DFT results

cubic Laves phase ZrW2(100)/cubic Si(100) interface by r2SCAN+rVV10 (remark: this method failed a lab check: work of separation) → work of separation 4.45 J/m²
F-43m AlP(110) on Pnma MoO3(100) by r2SCAN+rVV10 → work of separation 0.96 J/m², shortest distance across 1.67 Å, interface dipole -1.15 eV
cubic YMg(110)/orthorhombic BaPdS2(110) interface by r2SCAN+rVV10 (remark: this method failed a lab check: work of separation) → work of separation 2.69 J/m²
cubic CoSi(110)/tetragonal TaO2(100) interface by r2SCAN+rVV10 → work of separation 1.19 J/m², shortest distance across 1.72 Å, contact potential 0.52 eV
hexagonal Ti2AlC(0001)/hexagonal LaGa2(10-11) interface by r2SCAN+rVV10 → work of separation 2.89 J/m², shortest distance across 2.59 Å, contact potential 1.09 eV
monoclinic TiO(20-1)/rhombohedral PdCoO2(01-12) interface by r2SCAN+rVV10 → work of separation 3.10 J/m², shortest distance across 2.04 Å, contact potential -2.18 eV
cubic SnTe(100)/tetragonal AlInAs2(100) [zincblende (110)] interface by r2SCAN+rVV10 → work of separation 0.54 J/m², shortest distance across 2.64 Å, interface dipole -0.49 eV
cubic NiAl(110)/β′-NbRu(111) interface by r2SCAN+rVV10 → work of separation 4.20 J/m², shortest distance across 2.42 Å, contact potential 0.49 eV
AgMg(110) deposited on CuAl2-type W2B(101) by r2SCAN+rVV10 → work of separation 3.02 J/m², work of adhesion (at most twice the metal's surface energy) 2.18 J/m², contact angle 0 degrees, spacing 2.02 Å
Im-3m Cr(110) on Pm-3m NiAl(110) by r2SCAN+rVV10 → work of separation 4.86 J/m², shortest distance across 2.55 Å, contact potential 0.14 eV
I4/mcm Ta2Ni(110) on R-3m Sb2Te3(0001) by r2SCAN+rVV10 (remark: this method failed a lab check: work of separation) → work of separation 2.83 J/m²
I41/amd TiO2(112) on Fm-3m HoN(100) by r2SCAN+rVV10 → work of separation 0.74 J/m², shortest distance across 2.37 Å, interface dipole 1.50 eV
monoclinic Nb2Se(001)/orthorhombic Zr3N4(101) interface by r2SCAN+rVV10 (remark: this method failed a lab check: work of separation) → work of separation 1.40 J/m²
hexagonal Zr(10-10)/orthorhombic Ag2BaSnSe4(010) interface by r2SCAN+rVV10 (remark: this method failed a lab check: work of separation) → work of separation 2.60 J/m²
pyrochlore Lu2Sn2O7(110)/cubic Ge(110) interface by r2SCAN+rVV10 → work of separation 1.20 J/m², shortest distance across 1.83 Å, interface dipole -0.76 eV
hexagonal Ta3AlC2(0001)/orthorhombic ZrTe5(010) interface by r2SCAN+rVV10 → work of separation 2.09 J/m², shortest distance across 2.68 Å, contact potential 0.58 eV
P6/mmm BaAg5(11-21) on P63/mmc NiAs(10-10) by r2SCAN+rVV10 → work of separation 1.67 J/m², shortest distance across 2.57 Å, contact potential -1.76 eV
cubic CaTe(100)/tetragonal SnO2(100) interface by r2SCAN+rVV10 → work of separation 0.62 J/m², shortest distance across 2.33 Å, interface dipole -1.10 eV
Cu(001) deposited on rock salt-type HfN(001) by r2SCAN+rVV10 → work of separation 2.66 J/m², work of adhesion (at most twice the metal's surface energy) 2.66 J/m², contact angle 71 degrees, spacing 2.34 Å
Au(001) deposited on CrB-type VB(111) by r2SCAN+rVV10 → work of separation 3.00 J/m², work of adhesion (at most twice the metal's surface energy) 2.79 J/m², contact angle 0 degrees, spacing 1.78 Å
Pb(001) on PtSi(011) (MnP structure) by r2SCAN+rVV10 → work of separation 1.30 J/m², work of adhesion (at most twice the metal's surface energy) 0.93 J/m², contact angle 0 degrees, spacing 2.21 Å
Ag(111) deposited on niobium monoxide-type NbO(110) by r2SCAN+rVV10 → work of separation 2.06 J/m², work of adhesion (at most twice the metal's surface energy) 2.06 J/m², contact angle 48 degrees, spacing 2.30 Å
cubic ZrN(100)/rhombohedral Ga2O3(01-12) interface by r2SCAN+rVV10 (remark: this method failed a lab check: work of separation) → work of separation 1.57 J/m²
CuAl2-type FeSn2(110)/rutile RuO2(101) interface by r2SCAN+rVV10 → work of separation 1.96 J/m², shortest distance across 1.86 Å, contact potential -0.86 eV
Fm-3m ZrB12(100) on Cmc21 Cs2Se3(010) by r2SCAN+rVV10 (remark: this method failed a lab check: work of separation) → work of separation 0.74 J/m²
tetragonal ZnSiAs2(100)/cubic CuCl(100) interface, lattice match 2 by r2SCAN+rVV10 → work of separation 1.01 J/m², shortest distance across 2.24 Å, interface dipole -0.32 eV
Pt(001) deposited on CuAl2-type Ni2B(112) by r2SCAN+rVV10 → work of separation 4.38 J/m², work of adhesion (at most twice the metal's surface energy) 4.38 J/m², contact angle 41 degrees, spacing 1.13 Å
cubic CoSi(100)/cubic CoO(100) interface by r2SCAN+rVV10 (remark: this method failed a lab check: work of separation) → work of separation 2.45 J/m²
rock-salt TbN(100)/X1-La2SiO5(100) interface by r2SCAN+rVV10 → work of separation 0.96 J/m², shortest distance across 2.31 Å, interface dipole 0.67 eV
Pnnm FeSe2(001) on R-3m Sb2Te3(0001) by r2SCAN+rVV10 → work of separation 0.49 J/m², shortest distance across 2.63 Å, interface dipole 0.37 eV
tetragonal MgF2(100)/orthorhombic GeSe(100) interface by r2SCAN+rVV10 → work of separation 0.21 J/m², shortest distance across 2.94 Å, interface dipole 0.04 eV
orthorhombic Ag2SO4(011)/cubic ZnGa2O4(110) interface by r2SCAN+rVV10 → work of separation 1.11 J/m², shortest distance across 2.08 Å, interface dipole -0.31 eV